Calculated properties

DFT (r2SCAN) predicts that a Hg dopant on a Cd site in stannite Cu2CdGeSe4 [No. 121] (1 out of 5) has an a-axis lattice constant of 5.776 Å, a lattice constant c of 11.08 Å, a ⟨d_NN⟩ (dopant site, 4-fold coordination) of 2.683 Å and a relative change in volume per atom of 0.127 %.

hybrid DFT (HSE06) predicts that a N dopant on an O site (site 2 of 9) in US2O9 [No. 2] (doped with 5.56% nitrogen) (remark: doubtful) has a calculated largest spacing between adjacent energy levels near the Fermi level of 2.841 eV.

DFT (r2SCAN) predicts that a (100)-oriented intermetallic CoIn2 surface [No. 70] (7.7 Å thick film) has a density of electronic states g(E) within roughly 0.2 eV on either side of the Fermi level of 0.437 states/eV per atom and a max. atomic spin moment m_s of 1.694 μ_B.

DFT (r2SCAN) gives a (11-20)-oriented B5SbAs4 surface [No. 160] (3.4 Å thick film) a calculated lowest direct band-gap energy E_dir of 1.710 eV.

DFT-PBEsol gives a (10-10)-oriented intermetallic CoNi3 surface [No. 166] (4.2 Å thick film) a magnetic moment of 0.97 μB per atom.

hybrid DFT (HSE06) predicts that a slab model of the (100) surface of intermetallic CaPtAl (thickness of about 7 Å, with substitution of the outermost Al by Ga) (remark: doubtful) has a work function φ of 3.96 eV.

hybrid DFT (HSE06) gives a slab model of the (001) surface of intermetallic Pd8Al (thickness of about 8 Å, with substitution of the outermost Al by Ga) a work function φ of 5.01 eV.

hybrid DFT (HSE06) predicts that the (110) surface of Ta2SnO6 [C2/m] (14.1 Å film) (remark: doubtful: the cells may differ in a second way, such as a distortion that only some of them made, so their differences needn't come from the stated change) has a calculated band-gap energy of 3.65 eV.